{"formula": "third intermediate in the aqueous cleavage of the Si-O bond of Si(OH)2F-OH by water", "case": "3 further explicit waters, in pure water, associative path; at this point: adduct", "xc": "ωB97M-V/SMD//B3LYP-D4", "Wiberg bond index (WBI) for the Si-O bond to the departing group": 0.40, "IAO atomic charge at the Si centre [e]": 1.93, "IAO-derived partial atomic charge on the O being displaced [e]": -0.72}
{"formula": "a-InGaZnO (In:Ga:Zn = 4:2:3)", "case": "O atom (bonded to 3 In and 1 Zn; 2.58 Å from the defect) at an O vacancy holding one H (charge -1; as H on metal; the missing O was bonded to 1 In, 1 Ga and 2 Zn; nearest metals Zn at 1.6 Å, Ga at 1.7 Å, Zn at 2.0 Å, In at 2.6 Å and Zn at 3.2 Å)", "xc": "r2SCAN", "remark": "not checked against measurements; a learned potential made the glass; it may ionize in a larger cell; metals trap two of the electrons, and in HSE06 such forms are almost never as stable as charge +1; without the cell's charged background, about 0.2 eV higher per unit of positive charge; with the core hole its sign may differ", "ΔEB(O 1s, initial state) with respect to the pristine-film O average [eV]": -0.23, "initial-state O 1s core-level shift (CLS) from the same atom's binding energy in the pristine structure [eV]": -0.23}
{"formula": "Sr-doped polar orthorhombic Hf0.5Zr0.5O2 (Pca2₁) with Sr on 6.25% of cation sites and charge-compensating vacancies on 3.12% of O sites", "case": "Hf15Zr15Sr2O62 SQS (one configuration), (111) film strained biaxially by -2%, collective polarization reversal, anions crossing the cation planes, Pbcm-mediated", "xc": "r2SCAN", "remark": "not checked against measurements", "polarization reversal barrier [meV per formula unit]": 128.8, "energy difference between the reversed and initial states at fixed dopant positions [meV per formula unit]": 2.8, "½ΔP on switching, c-axis component [μC/cm2]": 63.5}
{"formula": "3C-SiC", "sg": "F-43m", "case": "P on Si's site next to a vacancy of Si, 3C polytype, charge 0, Cs symmetry", "xc": "HSE06 at r2SCAN's lattice", "remark": "the ground state's spin is unsure", "smallest bond length r(P–C) at the defect centre [Å]": 1.749}